DFT results

At the HSE06 level, B incorporated on the Si sublattice in hafnon (HfSiO4) (charge +1, spin 1, about C2v symmetry, nucleus: Hf with 8 O at 2.05 to 2.32 Å, 2.32 Å from the atom with the most spin, mean of 2 alike) (remark: a lower, rearranged state exists; the isotropic part lacks core polarization) shows a ¹⁷⁷Hf HFC principal value Aii (lowest in magnitude) of -5.05 MHz, a ¹⁷⁷Hf A-tensor eigenvalue of intermediate magnitude of -5.14 MHz and a hafnium-177 hyperfine interaction tensor eigenvalue farthest from zero of -6.13 MHz.
At the HSE06 level, Cr on Hf's site in monoclinic HfO2 (space group P21/c) (charge 0, spin 1, about C1 symmetry, nucleus: Hf with 7 O at 2.05 to 2.26 Å, 3.28 Å from the atom with the most spin) (remark: hardly checked against measurements for such a metal; the isotropic part lacks core polarization) shows a ¹⁷⁷Hf HFC principal value Aii (lowest in magnitude) of 5.94 MHz, a ¹⁷⁷Hf A-tensor eigenvalue of intermediate magnitude of 6.40 MHz and a hafnium-177 hyperfine interaction tensor eigenvalue farthest from zero of 7.33 MHz.
At the HSE06 level, Cu incorporated on the Hf sublattice in HfZrO4 (space group Pc, no. 7) (polar orthorhombic phase, Hf and Zr in alternate (001) planes, charge -1, spin 1, about C1 symmetry, nucleus: Hf with 7 O at 2.03 to 2.32 Å, 3.71 Å from the atom with the most spin) (remark: hardly checked against measurements for such a metal; the isotropic part lacks core polarization) shows a ¹⁷⁷Hf HFC principal value Aii (lowest in magnitude) of 1.04 MHz, a ¹⁷⁷Hf A-tensor eigenvalue of intermediate magnitude of 1.16 MHz and a hafnium-177 hyperfine interaction tensor eigenvalue farthest from zero of 2.84 MHz.